{"formula": "Zr2Ir3AlGe", "sg": "R3m, #160", "xc": "GGA-PBEsol", "ρ [g/cm^3]": 12.02, "decomposition energy ΔE_d (compound minus competing phases) [meV per atom]": 57}
{"formula": "PdPt3Pb4", "sg": "P21/m, #11", "case": "(210) surface", "xc": "r²SCAN", "E_surf [J/m2]": 0.7}
{"formula": "CsLa3TeSe2", "sg": "P4/nmm, #129", "xc": "r2SCAN+rVV10", "calculated E_gap [eV]": 0.0}
{"formula": "Ba2CaH6", "sg": "Fm-3m", "xc": "r²SCAN", "calculated E_gap [eV]": 2.7}
{"formula": "Ca2Ga2O5", "sg": "Ima2", "xc": "r²SCAN", "V/N [Å^3/atom]": 12}
{"formula": "Zr2ON2", "sg": "C2/m, #12", "case": "(001) surface", "xc": "r²SCAN", "E_surf [J/m2]": 1.5}
{"formula": "CaSeO3", "sg": "P21/c, #14", "case": "(100) surface", "xc": "r²SCAN", "IP [eV]": 6.3}
{"formula": "Ni6SnTe2", "sg": "I4mm", "xc": "GGA-PBEsol", "V/N [Å^3/atom]": 15}
{"formula": "Ac2TeSe", "sg": "P4/mmm", "xc": "r2SCAN+rVV10", "bulk modulus [GPa]": 60}
{"formula": "ordered Ga0.5Al0.5N", "sg": "Pmc21, #26", "case": "beryllium substitutional on aluminum", "xc": "the study of a defect (r2SCAN, against HSE06's band edges, with one trapped carrier's self-interaction removed)", "impurity formation energy for a Fermi level at the center of the band gap [eV]": 1.23}
{"formula": "La2Au", "sg": "Pnma, #62", "case": "(210) surface", "xc": "GGA-PBEsol", "E_surf [J/m2]": 0.9}
{"formula": "Ru2Ir3Sb5Te5", "sg": "Pc", "xc": "r2SCAN+rVV10", "formation enthalpy [eV atom⁻¹]": -0.4}
{"formula": "BaIn2Te2", "sg": "R-3m, #166", "xc": "optB86b-vdW", "V/N [Å^3/atom]": 36}
{"formula": "ordered Mg3.25Zn1.75SbO7F", "sg": "I-42m, #121", "xc": "HSE", "calculated smallest valence-to-conduction band separation at the same k-point [eV]": 3.38}
{"formula": "Cu4O3(O2)", "sg": "P-4m2, #115", "case": "(103) surface", "xc": "GGA-PBEsol", "E_surf [J/m2]": 0.8}
{"formula": "Mn12Al14Pb3", "sg": "P4/mmm, #123", "xc": "r²SCAN", "net spin moment [μB per atom]": 0.0}
{"formula": "Cs6Rb8Si4Te3F24", "sg": "R-3m", "xc": "r²SCAN", "rigidity modulus [GPa]": 6, "Young modulus [GPa]": 16}
{"formula": "Ag15CuBe8Ge8O32", "sg": "C2, #5", "xc": "HSE", "net spin moment [μB per atom]": 0.0}
{"formula": "RbSrCl3", "sg": "Pnma, #62", "xc": "r²SCAN", "ρ [g/cm^3]": 2.77, "decomposition energy ΔE_d (compound minus competing phases) [meV per atom]": 15, "cohesive energy per atom [eV atom⁻¹]": 3.88}
{"formula": "NdWN3", "sg": "Pca21", "xc": "r²SCAN", "rigidity modulus [GPa]": 76, "Young modulus [GPa]": 203}
{"formula": "Sc4Hf3Zr2C6N2HF", "sg": "R3m", "xc": "r²SCAN", "rigidity modulus [GPa]": 137, "Young modulus [GPa]": 328}
{"formula": "LiY7GeSi7", "sg": "Pmmn", "case": "no spin", "xc": "r²SCAN", "V/N [Å^3/atom]": 21}
{"formula": "CsBa4Hf2Ta3O16", "sg": "P4/mmm, #123", "xc": "r²SCAN", "formation enthalpy [eV atom⁻¹]": -3.3}
{"formula": "BCT-ZnO", "xc": "the study of doping limits (r2SCAN, against HSE06's band edges)", "E_F − E_V at the p-type doping limit [eV]": 0.30, "depth of the n-type pinning level below the bottom of the conduction band [eV]": -1.79}
{"formula": "LiMgMnIn14As16", "sg": "Fmm2, #42", "xc": "r2SCAN+rVV10", "V/N [Å^3/atom]": 27}
{"formula": "Th2Tc3CoSi4", "sg": "Ibam, #72", "case": "(103) surface, ISPIN = 1", "xc": "r²SCAN", "E_surf [J/m2]": 1.8}
{"formula": "LiIrTeO6", "sg": "P-31c", "xc": "r²SCAN", "largest local moment [Bohr magnetons]": 0.79, "J_s [T]": 0.00, "abs(P(E_F)) [%]": 0.00, "min(E_non-FM) − E_FM [meV per magnetic atom]": -5}
{"formula": "HfTaB4", "sg": "R3m", "xc": "r²SCAN", "V/N [Å^3/atom]": 10}
{"formula": "ordered Cs0.5Na0.5Sn0.25Si2.75As2P", "sg": "Pm, #6", "xc": "r²SCAN", "rigidity modulus [GPa]": 18, "Young modulus [GPa]": 44}
{"formula": "La2Cd2PdO7", "sg": "C2, #5", "xc": "r²SCAN", "net spin moment [μB per atom]": 0.0}
{"formula": "NaBa2Y3Ag3Te9", "sg": "Cmcm, #63", "xc": "r²SCAN", "ρ [g/cm^3]": 5.84, "decomposition energy ΔE_d (compound minus competing phases) [meV per atom]": 27, "cohesive energy per atom [eV atom⁻¹]": 3.92, "DOS at E_F [per eV per atom]": 0.24}
{"formula": "SbPO4", "sg": "P21/m, #11", "case": "(100) surface", "xc": "r2SCAN+rVV10", "IP [eV]": 6.6}